First-principles data

Within RPBE, diffusion of B along the Ru(0001)–TiN(111) coincidence boundary, TiN being N-terminated (16:13 coincidence cell, rotation angle 13.9°, TiN strained by 0.3% and 0.3%) (remark: the same calculation in r2SCAN missed its lab check; an idealized interface) is found to have a B_i migration barrier, [2-1-10] direction of 1.39 eV and a B_i migration barrier, [01-10] direction of 1.39 eV.
boron diffusing along a symmetric Σ3 (112)[1-10] tilt boundary in FCC iridium was studied in RPBE (remark: the same calculation in r2SCAN missed its lab check), where its B_i migration barrier, [1-10] direction equals 1.02 eV and its B_i migration barrier, [11-1] direction equals 3.35 eV.
B diffusion along the (11-24)[1-100] symmetric tilt grain boundary in hcp Ru was studied in RPBE (remark: the same calculation in r2SCAN missed its lab check), where its B_i migration barrier, [1-100] direction equals 2.36 eV and its B_i migration barrier, [22-4-3] direction equals 1.91 eV.
B diffusion along the coincidence interface of Mo(110) with Ti-terminated TiN(111) (matched at 14:13 surface cells, rotated by 0.8°, TiN strained by 0.2% and -2.7%) was studied in RPBE (remark: the same calculation in r2SCAN missed its lab check; an idealized interface), where its B_i migration barrier, [-111] direction equals 2.12 eV and its B_i migration barrier, [1-12] direction equals 2.12 eV.